First-principles data

Calculations on the reaction MoHCp2* → MoH(Cp)* + (Cp)* on Mo(321) with harmonic transition-state theory on rev-vdW-DF2 (remark: this method missed its lab check on barriers; an adsorbate's ring lies on the surface, and has nearly left its metal) yield a log10 of the forward rate constant in s⁻¹ (200 °C) of 10.6, a log10 of the forward rate constant in s⁻¹ (300 °C) of 11.0 and a log10 of the forward rate constant in s⁻¹ (400 °C) of 11.3.
Calculations on transfer of the cyclo-CCHCHCHCH ligand from the Rh adatom of Rh(cyclo-CCHCHCHCH)* to the Rh(100) surface with harmonic transition-state theory on RPBE//rev-vdW-DF2 (remark: an adsorbate's ring lies on the surface, and has nearly left its metal; the saddle has no imaginary mode on a rigid slab) yield a log10 of the forward rate constant in s⁻¹ (200 °C) of 7.4, a log10 of the forward rate constant in s⁻¹ (300 °C) of 8.3 and a log10 of the forward rate constant in s⁻¹ (400 °C) of 8.9.